DFT results

At the r2SCAN meta-GGA level, the C_B defect (3-fold site) in orthorhombic MgCrFe2B4 [Pmmm] (1 in 16) (remark: doubtful) shows a lattice parameter a of 2.989 Å, a unit-cell edge length b of 2.927 Å, a cell length c of 8.404 Å, an avg. dopant–NN distance (3 neighbors) of 1.686 Å and an atomic volume change ΔΩ/Ω_0 of 1.835 %.
At the DFT-LDA level, the (10-10) facet of hexagonal Hf3IrAu2Al3 [P-62m] (17.3 Å film) shows a work function Φ of 3.6 eV.
At the HSE06 hybrid DFT level, the Vac_P^{×} defect (next to 3 B and 1 Ga) in trigonal Ga2BP3 [P3m1] (24-atom cell) shows a computed width of the largest electronic gap close to E_F of 0.942 eV, a computed HOMO-LUMO energy gap ΔE_HL of 0.942 eV, a total magnetization of the cell of 1 Bohr magnetons and a largest atomic spin magnetic moment of 0.294 Bohr magnetons.
According to HISS, the (010) surface of Mg3Se2Te [Cc] (6.5 Å film) has a computed band gap of 3.7 eV.